{"compound": "W2VS3Se3", "space_group": "Cm, monoclinic", "method": "r2SCAN+D3(BJ)", "average of the 6 shortest interatomic distances from the V site [Å]": 2.377}